InMnVF₆ in P312 by DFT-PBEsol => energy of formation -2.34 eV/atom
Rb₃Lu₂ScPo₆ in C2/m by hybrid DFT (HSE06) => calculated band gap 1.65 eV
Hf3Nb3TiC7 in Cm, neutral C interstitial, 42-atom cell by r2SCAN+SOC => density of states within about 0.4 eV of the Fermi level 0.245 states/eV per atom
Hf4Ti2Al3C3 in C2/c, Ge substituting for C (site 2 of 2), 1 in 6 by hybrid DFT (HSE06) => density of states within about 0.4 eV of the Fermi level 0.313 states/eV per atom
(110) IrPtSi surface in F4̄3m, 8.0 Å thick film by r2SCAN+D3(BJ)-ATM (remark: doubtful: it includes the strain energy of another functional's geometry) => surface energy 2.47 J/m2
YbGdCu₄ in I4̄m2 by DFT-PBEsol (remark: doubtful: the reference from which the result counts may be unsound) => energy of mixing from YbCu2 and GdCu2 in the Fd-3m structure -8.070 meV/atom
(001) ordered PbS₀.₂Se₀.₄Te₀.₄ surface in Immm, 11.0 Å thick film by WC (remark: doubtful: it includes the strain energy of another functional's geometry) => surface energy 0.64 J/m2
Ti₂NbSi₂ in P4/mbm, point defect Sc_{Ti}, 1-in-12 replacement by DFT-PBEsol => substitution energy 0.44 eV
(112̄0) Pt₂Zn₄AlSi surface in P6̄m2, 4.2 Å thick film by DFT (r2SCAN) => mean distance to the nearest neighbour 2.473 Å, distance between the film's outermost nuclei 2.478 Å, shortest distance between two atoms 2.345 Å
CrIr₃ in Pm3̄m, point defect Pt_{Cr}, Pt doping level: 11.1% by hybrid DFT (HSE06) => density of states within about 0.4 eV of the Fermi level 0.585 states/eV per atom, spin polarisation near the Fermi level 29.17 %, net spin moment of the cell 11.73 μB, largest spin moment on one atom 2.993 μB
Y5Ir4Ni in P4/mmm, (110) surface, 9.4 Å film by DFT (r2SCAN) => density of states within about 0.2 eV of the Fermi level 0.552 states/eV per atom
MgSn₂O₃ in C2/m by DFT-PBEsol => volume 16.8 Å³/atom